Calculated properties

Ruddlesden-Popper Sr4Ti3O10 with Sr-site Ca substitution (x = 2/2 per formula unit), lowest arrangement found, stress-free, space group Pc | DD-PBE0 on r²SCAN+rVV10 geometries (remark: not checked against measurements; the Ruddlesden-Popper cell can't hold tilts that may lower it) | calculated bandgap 3.5 eV